DFT results

[DFT-HSE06] Li2TaO3 (C2/m): formation energy = -2.48 eV/atom
[DFT-r2SCAN] CdGa2GeO6 (C2/c): formation energy = -1.82 eV/atom
[OFR2] Ti₄Hf₂Ir₄Co₂Al₃Ga (No. 42) (remark: doubtful: it includes the strain energy of another functional's geometry): formation energy = -0.66 eV/atom
[DFT-PBEsol] Sr₂MgAg (No. 123): formation energy = -0.13 eV/atom
[MACE-MPA-0 (machine-learned potential)] BeSeO (No. 198): formation energy = -0.70 eV/atom
[r2SCAN+rVV10] Sc2Ir6B (Fm-3m) (remark: doubtful: it includes the strain energy of another functional's geometry): formation energy = -0.82 eV/atom
[DFT-PBEsol] WRh₅ (No. 189): formation energy = -0.20 eV/atom
[HSE06+D3(BJ)] Hf3Ti2S5Se5 (Cm), sheet, 1 layer (remark: doubtful: it includes the strain energy of another functional's geometry): formation energy = -1.43 eV/atom
[r2SCAN+rVV10] LaCuNiGe2 (P4/nmm): formation energy = -0.68 eV/atom
[r2SCAN+D3(BJ)] MgZr₃N₄ (No. 139): formation energy = -1.88 eV/atom
[DFT-PBEsol] Mg₂NbIr (No. 216): formation energy = -0.25 eV/atom
[DFT-PBEsol] Ti₂TaRh₃ (No. 123): formation energy = -0.65 eV/atom
[BLYP] Ca2Pd3Ag (R-3m) (remark: doubtful: it includes the strain energy of another functional's geometry): formation energy = -0.71 eV/atom
[PET-OMat-S (machine-learned potential)] Cu₅Pd₃Sn₃ (No. 8): formation energy = -0.21 eV/atom
[r2SCAN+D3(BJ)] KLi₂F₃ (No. 139): formation energy = -3.12 eV/atom
[MS-PBEl] IrRh5Pt2Al8 (Fmmm) (remark: doubtful: it includes the strain energy of another functional's geometry): formation energy = -1.12 eV/atom